First-principles data

| Formula | System | Method | Remark | Result |
|---|---|---|---|---|
| amorphous In-Zn oxide (In:Zn = 5:1) | O atom (neighbours In at 2.13 Å (which has 6 O), In at 2.24 Å (5 O), In at 2.25 Å (5 O), In at 2.31 Å (5 O); 2.89 Å from the defect) at an O vacancy holding two H (charge 0; as two H on metals; the missing O was bonded to 3 In; nearest metals In at 2.0 Å, In at 2.1 Å, In at 2.2 Å, In at 3.3 Å and Zn at 3.3 Å) | r2SCAN | such values missed their lab check; a learned potential made the glass | ¹⁷O quadrupolar coupling constant C_Q -2.59 MHz; quadrupolar asymmetry parameter η<sub>Q</sub> 0.51 |
| amorphous In-Ga-Zn oxide (In:Ga:Zn = 5:1:3) | O atom (bonded to 2 In and 2 Zn; 2.52 Å from the defect) at interstitial H (charge +1; as a hydroxyl; nearest metals In at 2.5 Å, In at 2.6 Å, Zn at 2.6 Å, In at 2.7 Å and Zn at 2.7 Å) | LAK on r²SCAN geometries | such values missed their lab check; a learned potential made the glass | ¹⁷O quadrupolar coupling constant C_Q -2.08 MHz |
| amorphous In-Ga-Zn oxide (In:Ga:Zn = 2:3:1) | O atom (bonded to 2 In and 1 Zn; to 2 In, 1 Ga and 1 Zn without the defect; 2.78 Å from the defect) at interstitial H (charge -1; as a hydroxyl; nearest metals In at 2.6 Å, Ga at 2.6 Å, In at 2.7 Å, Ga at 2.8 Å and In at 2.8 Å) | LAK on r²SCAN geometries | such values missed their lab check; a learned potential made the glass; metals trap two of the electrons, and in HSE06 such forms are almost never as stable as charge +1; includes a lasting rearrangement of the glass | ¹⁷O quadrupolar coupling constant C_Q 4.01 MHz |
| amorphous multicomponent oxide with In, Ga and Zn cations in a mole ratio of 2:1:3 | O atom (bonded to 1 In and 3 Zn; 3.41 Å from the defect) at an O vacancy holding one H (charge +1; as H on metal; the missing O was bonded to 2 In and 2 Zn; nearest metals Zn at 2.0 Å, In at 2.1 Å, In at 2.4 Å, Zn at 2.5 Å and Zn at 3.5 Å) | r2SCAN | such values missed their lab check; a learned potential made the glass | ¹⁷O quadrupolar coupling constant C_Q 1.70 MHz; quadrupolar asymmetry parameter η<sub>Q</sub> 0.51 |
| indium gallium oxide (amorphous, 2 In per 1 Ga) | O atom (bonded to 3 In and 1 Ga at 1.92 to 2.24 Å), undefected host, quenched structure no. 3 | HSE06 on r²SCAN geometries | such values missed their lab check; a learned potential made the glass | ¹⁷O quadrupolar coupling constant C_Q 2.03 MHz |
| amorphous multicomponent oxide with In, Ga and Zn cations in a mole ratio of 1:3:2 | O atom (of a hydroxyl; neighbours Zn at 2.05 Å (which has 4 O), Zn at 2.15 Å (4 O), In at 2.30 Å (5 O); H at 0.970 Å; 0.97 Å from the defect) at interstitial H (charge -1; as a hydroxyl; nearest metals Zn at 2.6 Å, Zn at 2.7 Å, Ga at 2.7 Å, In at 2.8 Å and Ga at 2.9 Å) | r2SCAN | such values missed their lab check; a learned potential made the glass; metals trap two of the electrons, and in HSE06 such forms are almost never as stable as charge +1 | ¹⁷O quadrupolar coupling constant C_Q -5.18 MHz; quadrupolar asymmetry parameter η<sub>Q</sub> 0.46 |
| gallium zinc oxide (amorphous, 5 Ga per 1 Zn) | O atom (bonded to 3 Ga; 3.33 Å from the defect) at interstitial H (charge +1; as a hydroxyl; nearest metals Ga at 2.4 Å, Zn at 2.5 Å, Zn at 2.5 Å, Ga at 2.6 Å and Ga at 2.8 Å) | LAK on r²SCAN geometries | such values missed their lab check; a learned potential made the glass | ¹⁷O quadrupolar coupling constant C_Q 5.83 MHz |
| amorphous In-Ga oxide (In:Ga = 1:5) | O atom (bonded to 1 In and 2 Ga; 3.20 Å from the defect) (the lower in coupling of 2 such) at an O vacancy (charge 0; the missing O was bonded to 3 Ga; nearest metals Ga at 1.4 Å, Ga at 1.6 Å, Ga at 2.8 Å, Ga at 3.2 Å and Ga at 3.4 Å) | r2SCAN | such values missed their lab check; a learned potential made the glass | ¹⁷O quadrupolar coupling constant C_Q 4.33 MHz; quadrupolar asymmetry parameter η<sub>Q</sub> 0.38 |
| a-InGaZnO<sub>4</sub> | O atom (bonded to 1 In and 2 Ga; 2.86 Å from the defect) at an O vacancy with one H 2.3 Å away (charge -1; as H on metal; the missing O was bonded to 1 In and 2 Ga; the metals nearest to the vacant site are Ga at 1.5 Å, Zn at 1.6 Å, Zn at 2.3 Å, Ga at 2.5 Å and Ga at 3.0 Å) | HSE06 on r²SCAN geometries | such values missed their lab check; a learned potential made the glass; metals trap two of the electrons, and in HSE06 such forms are almost never as stable as charge +1 | ¹⁷O quadrupolar coupling constant C_Q 6.23 MHz |
| gallium zinc oxide (amorphous, 1 Ga per 5 Zn) | O atom (bonded to 4 Zn; 2.10 Å from the defect) at interstitial H (charge -1; as a hydroxyl; nearest metals Zn at 2.4 Å, Zn at 2.5 Å, Zn at 2.6 Å, Zn at 2.6 Å and Zn at 2.8 Å) | LAK on r²SCAN geometries | such values missed their lab check; a learned potential made the glass; it may ionize in a larger cell; metals trap two of the electrons, and in HSE06 such forms are almost never as stable as charge +1; includes a lasting rearrangement of the glass | ¹⁷O quadrupolar coupling constant C_Q -1.23 MHz |
| gallium zinc oxide (amorphous, 1 Ga per 2 Zn) | O atom (bonded to 2 Ga and 2 Zn; to 2 Ga and 1 Zn without the defect; 3.14 Å from the defect) at an O vacancy (charge 0; the missing O was bonded to 1 Ga and 3 Zn; nearest metals Zn at 1.5 Å, Ga at 1.7 Å, Zn at 2.2 Å, Zn at 2.2 Å and Zn at 3.3 Å) | r2SCAN | such values missed their lab check; a learned potential made the glass | ¹⁷O quadrupolar coupling constant C_Q 4.59 MHz; quadrupolar asymmetry parameter η<sub>Q</sub> 0.28 |
| indium zinc oxide (amorphous, 2 In per 1 Zn) | O atom (bonded to 3 In and 1 Zn at 1.92 to 2.26 Å), undefected host, quenched structure no. 5 | r2SCAN | such values missed their lab check; a learned potential made the glass | ¹⁷O quadrupolar coupling constant C_Q -1.77 MHz; quadrupolar asymmetry parameter η<sub>Q</sub> 0.88 |
| indium gallium oxide (amorphous, 1 In per 2 Ga) | O atom (bonded to 3 In and 1 Ga; 3.84 Å from the defect) at an O vacancy (charge +2; the missing O was bonded to 1 In and 2 Ga; nearest metals Ga at 1.8 Å, In at 2.1 Å, Ga at 2.6 Å, Ga at 3.2 Å and In at 3.3 Å) | HSE06 on r²SCAN geometries | such values missed their lab check; a learned potential made the glass; includes a lasting rearrangement of the glass | ¹⁷O quadrupolar coupling constant C_Q 2.94 MHz |
| amorphous multicomponent oxide with In, Ga and Zn cations in a mole ratio of 4:1:1 | O atom (bonded to 2 In and 1 Ga; 2.33 Å from the defect) at interstitial H (charge +1; as a hydroxyl; nearest metals Ga at 2.3 Å, Ga at 2.6 Å, In at 2.7 Å, Zn at 3.2 Å and In at 3.2 Å) | HSE06 on r²SCAN geometries | such values missed their lab check; a learned potential made the glass | ¹⁷O quadrupolar coupling constant C_Q 4.14 MHz |
| amorphous Ga-Zn oxide (Ga:Zn = 2:1) | O atom (bonded to 2 Ga and 1 Zn; 3.16 Å from the defect) at an O vacancy (charge +2; the missing O was bonded to 2 Ga and 1 Zn; nearest metals Ga at 2.0 Å, Ga at 2.4 Å, Zn at 2.9 Å, Ga at 3.0 Å and Zn at 3.7 Å) | LAK on r²SCAN geometries | such values missed their lab check; a learned potential made the glass; includes a lasting rearrangement of the glass | ¹⁷O quadrupolar coupling constant C_Q 5.45 MHz |
| amorphous In-Ga-Zn oxide (In:Ga:Zn = 3:2:1) | O atom (bonded to 1 In, 1 Ga and 1 Zn at 1.82 to 2.07 Å), defect-free, quenched sample 7 | r2SCAN | such values missed their lab check; a learned potential made the glass | ¹⁷O quadrupolar coupling constant C_Q 6.11 MHz; quadrupolar asymmetry parameter η<sub>Q</sub> 0.36 |